At the LDA level, TiMoWSnS8 in P-1 (remark: doubtful: it includes the strain energy of another functional's geometry) shows a mixing energy relative to TiMo2SnS8 and TiW2SnS8 in the C2/m structure of -1.148 meV per atom.